First-principles data

Crystal; Space group; Functional; Compression modulus [GPa]
Mn3Ni7Th2; P-62m, hexagonal; DFT-r2SCAN; 135
Mn3O8Si; C2/m, monoclinic; r2SCAN+U; 262
CrN15Nb14; P-62m, hexagonal; DFT-r2SCAN; 296
AsClTe; P63mc, hexagonal; r2SCAN+rVV10; 31
CdFKO; P63mc, hexagonal; r2SCAN+rVV10; 60
Cu5FeRh6O13; P-6m2; r2SCAN+U; 191
AlTc2; I4/mmm, tetragonal; DFT-r2SCAN; 244
Nb5Mn3; Im-3m; DFT-r2SCAN; 195
C2NTi6; P42/mnm, tetragonal; DFT-r2SCAN; 202
FeMn3Ta2; P63/mmc, hexagonal; DFT-r2SCAN; 167
C2HfW; P63/mmc, hexagonal; DFT-r2SCAN; 322
Zr2(CN2)N2; Immm; DFT-r2SCAN; 136